When Ag3In2 (C2/m) is calculated with r2SCAN, the calculated band-gap energy is 0.00 eV.